First-principles data

the transition state of the gas-phase reaction Al(CH3)3 + Si(NH2)(OSiH3)3 → Al(CH3)2(NH2) + Si(CH3)(OSiH3)3, singlet path; second reactant: a molecular model of an amino group on oxide; surface modeled: silicon oxynitride by ωB97X-D3(BJ) => Si-C distance (forming bond) 2.24 Å, Si–C Mayer bond order (forming bond) 0.56
first-order saddle point along the gas-phase silylation pathway from Rh(CH2CHCH2)3 + Si2H6 to Rh(CH2CHCH2)2(SiH3) + SiH3CH2CHCH2, singlet path by ωB97X-D3(BJ) => Si-C distance (forming bond) 2.08 Å, Si–C Mayer bond order (forming bond) 0.74
second transition state in the aqueous cleavage of the Si-C bond of Si(CH2SiH3)F2-CH2SiH3 (a cluster model of SiC or SiCO) by acid hydrolysis with H3O⁺, 3 further explicit waters, etchant at 1 mol/L, direct path with no adduct; at this point: Si-O forms, Si-C breaks and H transfer by B3LYP-D4/C-PCM => Si–C_LG distance (LG: leaving group) 1.920 Å, modulus of the imaginary frequency ωi 39 cm-1, Si-O distance (forming bond) 3.158 Å, ∠(forming bond, bond to LG) 78 °
first transition state in the aqueous cleavage of the Si-C bond of Si(OH)3-CH(SiH3)2 (a cluster model of SiC or SiCO) by acid hydrolysis with H3O⁺, 3 further explicit waters, etchant at 1 mol/L, dissociative path; at this point: H transfer by B3LYP-D4/C-PCM => Si–C_LG distance (LG: leaving group) 1.963 Å, modulus of the imaginary frequency ωi 1152 cm-1
transition state of the gas-phase reaction Ru(C2H5)Cp(CO)2 + SiH(NH2)3 → RuHCp(CO)2 + Si(NH2)3(CH2CH3), singlet path; second reactant: a molecular model of a hydride on nitride; surface modeled: silicon nitride by ωB97X-D3(BJ) => Si-C distance (forming bond) 2.36 Å, Si–C Mayer bond order (forming bond) 0.36
gaseous SiMe(OH)2⁺, singlet, cation of: dihydroxo(methyl)silicon by ωB97X-D3(BJ) => interatomic distance d(Si-C) 1.809 Å, center-to-ligand Si-O separation 1.575 Å, minimum bond angle θ(C–Si–O) 118 °, widest angle at silicon between Si–C and Si–O bonds 119 °, O–Si–O angle 123 °
gaseous SiEt(NMe2)⁺, doublet, cation of: (dimethylamido)(ethyl)silicon by ωB97X-D3(BJ) => center-to-ligand Si-C separation 1.868 Å, interatomic distance d(Si-N) 1.649 Å, angle C-Si-N 120 °
gaseous Si(tBu)Cl3⁻, doublet, anion of: (tert-butyl)trichlorosilane by ωB97X-D3(BJ) => center-to-ligand Si-C separation 1.933 Å, minimum center–ligand bond length r(Si–Cl) 2.124 Å, longest Si–Cl distance from the central atom to a ligand 2.290 Å, minimum bond angle θ(C–Si–Cl) 99 °, widest angle at silicon between Si–C and Si–Cl bonds 104 °, θ_min(Cl–Si–Cl) 98 °
gaseous Si(tBu)F3, name: (tert-butyl)trifluorosilane by ωB97X-D3(BJ) => center-to-ligand Si-C separation 1.846 Å, center-to-ligand Si-F separation 1.587 Å, angle C-Si-F 112 °, F–Si–F angle 107 °
the second transition state in the aqueous oxidation of the Si-C bond of Si(OH)3-CH2SiH3 (a cluster model of SiC or SiCO) by peracetic acid, 3 further explicit waters, etchant at 1 mol/L, multistep oxidation; at this point: C-O forms, Si-C breaks, O-O breaks and 3 H transfers by B3LYP-D4/C-PCM => Si–C_LG distance (LG: leaving group) 2.076 Å, modulus of the imaginary frequency ωi 510 cm-1
first transition state in the aqueous cleavage of the Si-C bond of SiF3-CH2CH2SiH3 (a cluster model of SiC or SiCO) by water, 3 further explicit waters, in pure water, associative path; at this point: Si-O forms and 2 H transfers by B3LYP-D4/C-PCM => Si–C_LG distance (LG: leaving group) 1.877 Å, modulus of the imaginary frequency ωi 483 cm-1, Si-O distance (forming bond) 1.805 Å, ∠(forming bond, bond to LG) 92 °
second transition state in the aqueous cleavage of the Si-C bond of Si(OH)3-C2H5 (a cluster model of a low-k film, as made or after a plasma) by F⁻, 3 further explicit waters, etchant at 1 mol/L, associative path; at this point: Si-C breaks and H transfer by B3LYP-D4/C-PCM => Si–C_LG distance (LG: leaving group) 2.467 Å, modulus of the imaginary frequency ωi 1293 cm-1